DFT results

[r2SCAN] MnO6Pb2Te (Fm-3m, no. 225): E_f = -1.4 eV/atom
[r2SCAN] Al5OsSc3 (P-62m, no. 189): E_f = -0.5 eV/atom